DFT results

[r2SCAN+rVV10] HfSiO4 with an amorphous structure, reaction Si-O + CH3OH → Si-OCH3 + H-O of one molecule with one Si-O bond, at one Si–O bond, 1.6 Å long, picked to give a low transition state, the attacked Si bound to 4 O and the leaving O bound to 1 Si and 1 Hf at 151° to the bond, taken at the TS (remark: a learned potential made the glass; the attacked bond doesn't fully break): attacked-Si Bader charge = 3.23 e, Bader charge of the leaving oxygen = -1.43 e, net Bader charge on the reacting molecule's O = -1.34 e, net Bader charge on the transferring H = 0.63 e
[r2SCAN+rVV10] H-containing amorphous SiBCN (8 at.% H, simulated as Si28B24N54C8H10), reaction Si-N + HBr → Si-Br + H-N of one molecule with one Si-N bond, at one 1.77 Å bond picked for a low transition state and for a low product, with the attacked Si bonded to 3 N and 1 C, and the leaving N to 1 H, 1 B and 1 Si at angles of 108° and 146° to the bond, in the product (remark: the glass is a bond-switching model; other bonds change too; the molecule splits at another bond first): attacked-Si Bader charge = 2.85 e, Bader charge of the leaving nitrogen = -1.67 e, net Bader charge on the reacting molecule's Br = -0.69 e, net Bader charge on the transferring H = 0.45 e
[r2SCAN+rVV10] amorphous carbon-doped silicon oxide (SiCOH) with a methyl/Si molar ratio of one third (represented by Si30C10O55H30), reaction Si-O + CH3OH → Si-OCH3 + H-O of one molecule with one Si-O bond, at the saddle point for cleaving one typical 1.64 Å bond of a 132° Si–O–Si bridge, attacked Si center with 3 O and 1 C ligands, leaving O linked to 2 Si (remark: the glass is a bond-switching model): attacked-Si Bader charge = 3.16 e, Bader charge of the leaving oxygen = -1.55 e, net Bader charge on the reacting molecule's O = -1.34 e, net Bader charge on the transferring H = 0.66 e
[r2SCAN+rVV10] H12Si108 model of a-Si:H with 10% H, reaction Si-Si + CH3OH → Si-OCH3 + H-Si of one molecule with one Si-Si bond, at one 2.29 Å bond picked as typical, with the attacked Si bonded to 2 H and 2 Si, and the leaving Si to 4 Si at angles of 101°, 103° and 132° to the bond, before the molecule comes (remark: a learned potential made the glass): attacked-Si Bader charge = 1.22 e, Bader charge of the leaving silicon = -0.15 e
[r2SCAN+rVV10] amorphous La2Si2O7, reaction Si-O + H2S → Si-SH + H-O of one molecule with one Si-O bond, at one 1.65 Å bond picked for a low transition state, with the attacked Si bonded to 4 O, and the leaving O to 1 Si and 2 La at angles of 96° and 108° to the bond, before the molecule comes (remark: a learned potential made the glass): attacked-Si Bader charge = 3.19 e, Bader charge of the leaving oxygen = -1.52 e
[r2SCAN+rVV10] Zn2SiO4 with an amorphous structure, reaction Si-O + H2 → Si-H + H-O of one molecule with one Si-O bond, at one 1.68 Å bond picked as typical, with the attacked Si bonded to 4 O, and the leaving O to 1 Si and 3 Zn at angles of 87°, 108° and 108° to the bond, with the molecule beside it, before it reacts (remark: a learned potential made the glass): attacked-Si Bader charge = 3.21 e, Bader charge of the leaving oxygen = -1.46 e, Bader effective charge of the attacking H atom from the molecule = 0.00 e, net Bader charge on the transferring H = 0.01 e
[r2SCAN+rVV10] Si36O75H6 model of amorphous SiO2 with a 1:6 OH-to-Si ratio, reaction Si-O + CH3OH → Si-OCH3 + H-O of one molecule with one Si-O bond, prior to gas exposure, at one typical 1.64 Å bond between the Si to be attacked (bound to 4 O) and the leaving O (bound to 2 Si, bond angle 132°) (remark: the glass is a bond-switching model): attacked-Si Bader charge = 3.27 e, Bader charge of the leaving oxygen = -1.63 e
[r2SCAN+rVV10] phosphorus-doped oxide (PSG) with 1 P per 8 Si (Si32P4O74 cell), reaction Si-O + H2S → Si-SH + H-O of one molecule with one Si-O bond, prior to gas exposure, at one typical 1.62 Å bond between the Si to be attacked (bound to 4 O) and the leaving O (bound to 2 Si, bond angle 148°) (remark: the glass is a bond-switching model): attacked-Si Bader charge = 3.28 e, Bader charge of the leaving oxygen = -1.64 e
[r2SCAN+rVV10] MgSiO3 with an amorphous structure, reaction Si-O + H2 → Si-H + H-O of one molecule with one Si-O bond, once reacted, for a typical 1.68 Å bond whose attacked Si has 4 O neighbours and whose leaving O has 2 Si and 1 Mg neighbours at 90° and 154° to the bond (remark: a learned potential made the glass; other bonds change too): attacked-Si Bader charge = 3.10 e, Bader charge of the leaving oxygen = -1.51 e, Bader effective charge of the attacking H atom from the molecule = -0.67 e, net Bader charge on the transferring H = 0.66 e
[r2SCAN+rVV10] H-containing amorphous SiOCN (11 at.% H, simulated as Si40O40N18C10H14), reaction Si-O + HCl → Si-Cl + H-O of one molecule with one Si-O bond, at one 1.63 Å bond picked for a low transition state and for a low product, with the attacked Si bonded to 4 O, and the leaving O to 2 Si at an angle of 144° to the bond, before the molecule comes (remark: the glass is a bond-switching model): attacked-Si Bader charge = 3.26 e, Bader charge of the leaving oxygen = -1.63 e
[r2SCAN+rVV10] Hf2Si2O5N2 with an amorphous structure, reaction Si-O + HCl → Si-Cl + H-O of one molecule with one Si-O bond, at one 1.7 Å bond picked as typical, with the attacked Si bonded to 3 O and 1 N, and the leaving O to 2 Si and 1 Hf at angles of 121° and 127° to the bond, in the product (remark: a learned potential made the glass; other bonds change too; the molecule splits at another bond first): attacked-Si Bader charge = 3.12 e, Bader charge of the leaving oxygen = -1.49 e, net Bader charge on the reacting molecule's Cl = -0.76 e, net Bader charge on the transferring H = 0.65 e
[r2SCAN+rVV10] organosilicate glass (SiCOH) with CH2 as a quarter of its bridges (modelled as Si32C16O48H32), reaction Si-O + H2S → Si-SH + H-O of one molecule with one Si-O bond, at one 1.62 Å bond picked for a low product, with the attacked Si bonded to 4 O, and the leaving O to 2 Si at an angle of 131° to the bond, in the product (remark: the glass is a bond-switching model): attacked-Si Bader charge = 3.15 e, Bader charge of the leaving oxygen = -1.48 e, net Bader charge on the reacting molecule's S = -0.71 e, net Bader charge on the transferring H = 0.66 e
[r2SCAN+rVV10] H-free a-SiO_xC_y with 9 at.% C (cell composition Si42C10O64), reaction Si-O + H2S → Si-SH + H-O of one molecule with one Si-O bond, in the reaction product, for a 1.66 Å bond chosen as representative, where the Si under attack was bound to 3 O and 1 C and the departing O to 2 Si at 129° to the bond (remark: the glass is a bond-switching model; other bonds change too): attacked-Si Bader charge = 3.02 e, Bader charge of the leaving oxygen = -1.43 e, net Bader charge on the reacting molecule's S = -0.61 e, net Bader charge on the transferring H = 0.63 e
[r2SCAN+rVV10] amorphous Si40C44H60 (SiC:H, [H] = 42 at.%), reaction Si-CH3 + HBr → Si-Br + CH4 of one molecule with one Si-CH3 bond, at one 1.89 Å bond picked as typical, with the attacked Si bonded to 3 C and 1 Si, and the leaving C to 3 H and 1 Si at angles of 107°, 107° and 119° to the bond, at the transition state (remark: the glass is a bond-switching model; the highest of 2 saddles): attacked-Si Bader charge = 1.69 e, Bader charge of the leaving carbon = -0.05 e, net Bader charge on the reacting molecule's Br = -0.71 e, net Bader charge on the transferring H = -0.09 e
[r2SCAN+rVV10] Si44O66 model of amorphous SiOₓ with x = 1.5, reaction Si-Si + HCl → Si-Cl + H-Si of one molecule with one Si-Si bond, molecule next to the bond, unreacted, typical Si–Si bond of 2.31 Å (attacked Si: 1 O, 3 Si, leaving Si: 3 O, 1 Si at 105°, 111°, 116° to the bond) (remark: the glass is a bond-switching model): attacked-Si Bader charge = 1.19 e, Bader charge of the leaving silicon = 2.31 e, net Bader charge on the reacting molecule's Cl = -0.38 e, net Bader charge on the transferring H = 0.37 e
[r2SCAN+rVV10] hydrogenated a-SiCN containing 21 atom % H (Si46N32C26H28 supercell), reaction Si-C + HCl → Si-Cl + H-C of one molecule with one Si-C bond, at one 1.94 Å bond picked for a low transition state, with the attacked Si bonded to 2 N and 2 C, and the leaving C to 4 Si at angles of 85°, 91° and 134° to the bond, before the molecule comes (remark: the glass is a bond-switching model): attacked-Si Bader charge = 2.92 e, Bader charge of the leaving carbon = -2.85 e